First-principles data

Calculations on the gas-phase formation of SiF2I2 and HF from SiF3I and HI by protonolysis with ωB97X-D3(BJ) yield a first reactant's reacting Si–F bond length of 1.58 angstrom, a Mayer bond order of the reacting Si-F bond in the first reactant of 1.19, a Hirshfeld partial charge on the Si atom of the first reactant of 0.53 e, a R_H–I (reacting bond in reactant 2) of 1.61 angstrom and a Mayer bond order of the reacting H-I bond in the second reactant of 0.99.
With ωB97X-D3(BJ), we obtain for the gas-phase formation of SiHF3 and HCl from SiHClF2 and HF by protonolysis a r_Si–F (new bond in product 1) of 1.58 angstrom, a MBO of the newly formed Si–F bond in product 1 of 1.16, a charge on Si in the first product from Hirshfeld population analysis of 0.61 e, a d(H–Cl) of the new bond in the second product of 1.28 angstrom and a Mayer bond order of the new H-Cl bond in the second product of 0.99.
With ωB97X-D3(BJ), we obtain for the post-reaction complex for the gas-phase ligand metathesis InHF2 + SiH4 → InH2F + SiH3F (singlet) a separation of the silicon and fluorine atoms between which the reaction forms a bond of 1.66 angstrom and a Mayer bond order of the new Si–F bond made by the reaction of 0.85.
Calculations on the transition state of the gas-phase ligand metathesis of TaF5 with SiCl(CH3)3 yielding TaClF4 and SiF(CH3)3 (singlet path) with ωB97X-D3(BJ) yield a r(Si–F) for the bond being formed of 1.98 angstrom and a Mayer bond order (MBO) of the Si–F bond being formed of 0.41.